Within HSE06, substitutional hafnium on the aluminum site adjacent to substitutional silicon on the aluminum site (Hf<sub>Al</sub>–Si<sub>Al</sub>) in sapphire (aluminum(III) oxide) (charge +1, spin 1/2, about C3 symmetry, nucleus: Hf with 6 O at 2.04 to 2.07 Å, part of the defect, 2.7 Å from the atom with the most spin) (remark: this charge is never the stable one; the isotropic part lacks core polarization) is found to have an isotropic hyperfine coupling constant of ¹⁷⁷Hf of 0.30 MHz and a ¹⁷⁷Hf anisotropic hyperfine parameter b (A∥ = a + 2b) of 4.17 MHz.
Substitutional hafnium on the lanthanum site adjacent to substitutional zirconium on the lanthanum site (Hf<sub>La</sub>–Zr<sub>La</sub>) in A-lanthanum sesquioxide (charge +1, spin 1/2, about Cs symmetry, nucleus: Hf with 6 O at 2.12 to 2.14 Å, part of the defect, 4.0 Å from the atom with the most spin) was studied in PBEsol on HSE06 geometries (remark: this charge is never the stable one; the isotropic part lacks core polarization), where its isotropic hyperfine coupling constant of ¹⁷⁷Hf equals 19.2 MHz and its ¹⁷⁷Hf anisotropic hyperfine parameter b (A∥ = a + 2b) equals 0.55 MHz.
Substitutional fluorine on the oxygen site adjacent to substitutional lanthanum on the hafnium site (F<sub>O</sub>–La<sub>Hf</sub>) in o-hafnium(IV) oxide in Pca2<sub>1</sub>, orthorhombic (charge -1, spin 1/2, on the O site with 3 Hf at a mean 2.10 Å, about C1 symmetry, nucleus: Hf with 7 O at 2.05 to 2.25 Å, 3.14 Å from the atom with the most spin) was studied in HSE06 (remark: hardly checked against measurements for such a metal; this charge is never the stable one; the electron may be partly the host's own; the orbital term is left out, and may be large; the isotropic part lacks core polarization), where its isotropic hyperfine coupling constant of ¹⁷⁷Hf equals 0.62 MHz and its ¹⁷⁷Hf anisotropic hyperfine parameter b (A∥ = a + 2b) equals 8.51 MHz.
Within PBEsol on HSE06 geometries, Mn on Hf's site in HfZrO4 in Pc (polar orthorhombic phase, Hf and Zr in alternate (001) planes, charge 0, spin 3/2, about C1 symmetry, nucleus: Hf with 7 O at 2.02 to 2.37 Å, 3.43 Å from the atom with the most spin) (remark: hardly checked against measurements for such a metal; the isotropic part lacks core polarization) is found to have an isotropic hyperfine coupling constant of ¹⁷⁷Hf of 2.10 MHz and a ¹⁷⁷Hf anisotropic hyperfine parameter b (A∥ = a + 2b) of 0.26 MHz.
Within DD-PBE0 on HSE06 geometries, Hf on Si's site next to Si on N's site in beta-Si3N4 in P63/m (charge 0, spin 1/2, on the N site with 3 Si at a mean 1.74 Å, about C1 symmetry, nucleus: Hf with 4 N at 2.02 to 2.83 Å, part of the defect, 2.68 Å from the atom with the most spin) (remark: the isotropic part lacks core polarization) is found to have an isotropic hyperfine coupling constant of ¹⁷⁷Hf of 2.60 MHz and a ¹⁷⁷Hf anisotropic hyperfine parameter b (A∥ = a + 2b) of 12.7 MHz.
Cu on Hf's site in HfSiO4 in I41/amd (charge -1, spin 1, about C2v symmetry, nucleus: Hf with 8 O at 2.12 to 2.29 Å, 3.45 Å from the atom with the most spin, mean of 2 alike) was studied in DD-PBE0 on HSE06 geometries (remark: hardly checked against measurements for such a metal; the isotropic part lacks core polarization), where its isotropic hyperfine coupling constant of ¹⁷⁷Hf equals -3.64 MHz and its ¹⁷⁷Hf anisotropic hyperfine parameter b (A∥ = a + 2b) equals 0.19 MHz.
Hf on Al's site next to Ti on Al's site in wurtzite AlN in P63mc (charge 0, spin 1, about C1 symmetry, nucleus: Hf with 4 N at 2.02 to 2.09 Å, part of the defect, 2.91 Å from the atom with the most spin) was studied in HSE06 (remark: hardly checked against measurements for such a metal; the isotropic part lacks core polarization), where its isotropic hyperfine coupling constant of ¹⁷⁷Hf equals 22.4 MHz and its ¹⁷⁷Hf anisotropic hyperfine parameter b (A∥ = a + 2b) equals 11.0 MHz.
Hf on Zr's site next to La on Zr's site in monoclinic ZrO2 in P21/c (charge 0, spin 1/2, about C1 symmetry, nucleus: Hf with 7 O at 2.02 to 2.50 Å, part of the defect, 2.04 Å from the atom with the most spin) was studied in DD-PBE0 on HSE06 geometries (remark: a lower, rearranged state exists; the isotropic part lacks core polarization), where its isotropic hyperfine coupling constant of ¹⁷⁷Hf equals -20.5 MHz and its ¹⁷⁷Hf anisotropic hyperfine parameter b (A∥ = a + 2b) equals -0.85 MHz.